Calculated properties

crystal, space group, system, functional, remark, cell volume per atom [Å^3/atom]
Ag3Cu2In, P-6m2, -, DFT-PBEsol, -, 15.9
ordered In0.4Al0.6As, I-4m2, -, OFR2, -, 24.7
ordered InSb0.75P0.25, Cm, "ε_[001] = +1%, uniaxial", DFT-PBEsol, -, 32.3
ordered SnSe1.75S0.25, Cm, -, r2SCAN+rVV10, -, 26.0
Hg4MnSe2Te3, Imm2, -, DFT-PBEsol, not the ground state, 31.2
CdZn2S3, P3m1, +2.4% biaxial strain in the (11-20) plane, Stillinger-Weber (force field), -, 21.9
Mg3InGe8, R-3m, -, DFT-HSE06, -, 21.7
Y2TeS, P63/mmc, -, DFT-r2SCAN, -, 24.9
Pt3Cd2, C2/m, -, optB88-vdW, -, 17.2
ScTlGeCl6, P312, -, DFT-r2SCAN, -, 30.2
Ga2BP3, P3m1, +2.4% uniaxial strain along [0001], DFT-r2SCAN, -, 17.6
La2CoSi, R3m, -, DFT-HSE06, -, 28.9
MgGa2SnN4, I-42m, -, r2SCAN+rVV10, -, 12.5
ordered Cd0.25Zn0.75S0.75Te0.25, Cm, "ε_[100] = +3%, uniaxial", Stillinger-Weber (force field), -, 23.4
cubic CdO2, -, ε_biax = -1.2% in the (110) plane, r2SCANh+SOC, -, 12.3
4H-SnS2, -, -, r2SCAN+rVV10, -, 23.1